Simulation summary

Q: What does ωB97M-V/SMD//B3LYP-D4 give for the second intermediate in the aqueous cleavage of the Hf-O bond of Hf(OH)3-OSi(OH)3 (a cluster model of a silicate of Hf) by HF (3 further explicit waters, etchant at 1 mol/L, a path on which the metal first binds the new group; at this point: with the bond whole and a new group other than water on the metal)?
A: The Hf-O Wiberg bond order (bond to the leaving group) is 0.27, the intrinsic atomic orbital charge on the central Hf is 1.78 e, the intrinsic atomic orbital charge on the leaving O is -0.86 e and the Hf-F Wiberg bond order (new bond) is 0.63.

Q: What does ωB97M-V/SMD//B3LYP-D4 give for intermediate 2 of the aqueous Hf(OH)₂F-OHf(OH)₃ + H₃PO₄ reaction (Hf-O bond breaking, cluster model of HfO₂) (3 further explicit waters, etchant at 1 mol/L, a path on which the metal first binds the new group; at this point: with the bond whole and a new group other than water on the metal)?
A: The Hf-O Wiberg bond order (bond to the leaving group) is 0.26, the intrinsic atomic orbital charge on the central Hf is 1.79 e and the intrinsic atomic orbital charge on the leaving O is -0.70 e.

Task: estimate the ωB97M-V/SMD//B3LYP-D4 result for the first intermediate in the aqueous cleavage of the Hf-O bond of Hf(OH)3-OHf(OH)3 (a cluster model of HfO2) by H2O2 (keeping its O-O bond) (3 further explicit waters, etchant at 1 mol/L, a path on which the metal first binds the new group; at this point: with the bond whole and a new group other than water on the metal).
Answer: Hf-O Wiberg bond order (bond to the leaving group) 0.50, intrinsic atomic orbital charge on the central Hf 1.73 e and intrinsic atomic orbital charge on the leaving O -0.82 e

Q: What does ωB97M-V/SMD//B3LYP-D4 give for the first transition state in the aqueous cleavage of the Hf-O bond of Hf(OH)3-OHf(OH)3 (a cluster model of HfO2) by NH2OH (by its O) (3 further explicit waters, etchant at 1 mol/L, a path on which the metal first binds the new group; at this point: Hf-O forms and H transfer)?
A: The Hf-O Wiberg bond order (bond to the leaving group) is 0.84, the intrinsic atomic orbital charge on the central Hf is 1.75 e, the intrinsic atomic orbital charge on the leaving O is -0.87 e and the Hf-O Wiberg bond order (forming bond) is 0.06.

Task: estimate the ωB97M-V/SMD//B3LYP-D4 result for the fourth transition state in the aqueous cleavage of the Hf-O bond of Hf(OH)3-OAl(OH)2(H2O) (a cluster model of doped or mixed HfO2) by H2O2 (keeping its O-O bond) (3 further explicit waters, etchant at 1 mol/L, a path on which the metal first binds the new group; at this point: Hf-O breaks).
Answer: Hf-O Wiberg bond order (bond to the leaving group) 0.06, intrinsic atomic orbital charge on the central Hf 1.78 e and intrinsic atomic orbital charge on the leaving O -0.92 e

Task: estimate the ωB97M-V/SMD//B3LYP-D4 result for the second transition state in the aqueous cleavage of the Hf-O bond of Hf(OH)3-OHf(OH)3 (a cluster model of HfO2) by two HF (3 further explicit waters, etchant at 1 mol/L, its parts already together, a path on which the metal first binds the new group; at this point: Hf-F forms and 2 H transfers).
Answer: Hf-O Wiberg bond order (bond to the leaving group) 0.45, intrinsic atomic orbital charge on the central Hf 1.84 e, intrinsic atomic orbital charge on the leaving O -0.82 e and Hf-F Wiberg bond order (forming bond) 0.04

Task: estimate the ωB97M-V/SMD//B3LYP-D4 result for the first intermediate in the aqueous cleavage of the Hf-O bond of Hf(OH)2F-OHf(OH)3 (a cluster model of HfO2) by H2O2 (keeping its O-O bond) (3 further explicit waters, etchant at 1 mol/L, a path on which the metal first binds the new group; at this point: with the bond whole and a new group other than water on the metal).
Answer: Hf-O Wiberg bond order (bond to the leaving group) 0.51, intrinsic atomic orbital charge on the central Hf 1.80 e and intrinsic atomic orbital charge on the leaving O -0.82 e

Task: estimate the ωB97M-V/SMD//B3LYP-D4 result for TS2 (Hf(OH)₃-OHf(OH)₃ + H₂SO₄, Hf–O cleavage, HfO₂ cluster model, aq.) (3 further explicit waters, etchant at 1 mol/L, its parts already together, a path on which the metal first binds the new group; at this point: H transfer).
Answer: Hf-O Wiberg bond order (bond to the leaving group) 0.34, intrinsic atomic orbital charge on the central Hf 1.75 e and intrinsic atomic orbital charge on the leaving O -0.75 e